Compound, Space group, Case, measured, Theory, Remark, Formation energy per atom [eV atom⁻¹]
ordered SnS0.5Se1.5, Pc, -, -, LDA, doubtful: it includes the strain energy of another functional's geometry, -0.37
Y6GaC2Pb, P4/mmm, -, -, LDA, -, -0.61
Hf2ZrSe3Te3, P3m1, -, -, LDA, doubtful: it includes the strain energy of another functional's geometry, -1.07
KSbO3 (potassium metaantimonate), R-3, -, -, PBEsol, doubtful: it includes the strain energy of another functional's geometry, -1.58
PdNiGeSi, Pmn21, -, -, r²SCAN, doubtful: it includes the strain energy of another functional's geometry, -0.36
LaSc7, P-6m2, -, -, vdW-DF-C09, doubtful: it includes the strain energy of another functional's geometry, 0.06
HfNbTi2O8, P422, -, -, rev-vdW-DF2, doubtful: it includes the strain energy of another functional's geometry, -3.16
Fe3NiAsP, Pmn21, -, -, r²SCAN, doubtful: it includes the strain energy of another functional's geometry, -0.17
ordered Hf0.5Zr0.5O2, I41/a, -, -, WC, doubtful: it includes the strain energy of another functional's geometry, -3.62
Ge2Si5C5, Cm, -, -, PET-OMat-S (machine-learned potential), -, 0.54
Hf2Zr3TaN6, P3m1, -, -, PET-MAD-S 1.6 (machine-learned potential), -, -1.84
ZrSnS4, P2/m, -, -, rev-vdW-DF2, -, -1.04
Li2ScInO4, I-4m2, -, -, PBEsol, -, -2.40
Sc3PO7, R3m, -, -, SevenNet-0 (machine-learned potential), -, -3.19
Hf2ZrS4Te2, C2/m, "sheet, 1 layer", -, MACE-MPA-0 (machine-learned potential), doubtful: it includes the strain energy of another functional's geometry, -1.32
Pd2Pt2Cd8MgZn3, Fmm2, -, -, PET-OMAD-S (machine-learned potential), -, -0.24
GeBi2Te4, R3m, "isolated sheet, layer count 1", -, r2SCAN+rVV10, -, -0.14
Sn3Si2GeO12, P1, -, -, WC, doubtful: it includes the strain energy of another functional's geometry, -1.86
phi-AgIn2, -, -, -, r²SCAN, doubtful: it includes the strain energy of another functional's geometry, -0.03
GdVO4 (gadolinium vanadate), I41/amd, -, -, PBE, -, -3.02
MnP-type nickel monosilicide, Pnma, -, formation enthalpy = -85.9 kJ/mol, r²SCAN, -, -0.48
scrutinyite-type stannic oxide, -, -, "SnO2 (tetragonal, P42/mnm): formation enthalpy = -577.6 kJ/mol, or -1.995 eV/atom (298.15 K)", PBEsol, -, -1.76
Au5CuSn6, P-3m1, -, -, PBE, -, -0.17
IrPt3Si4, Pm, -, -, BLYP, doubtful: it includes the strain energy of another functional's geometry, -0.47